When Fr3VOF5 (space group I4mm, No. 107) is calculated with r²SCAN+U, the net magnetization is 0.053 T.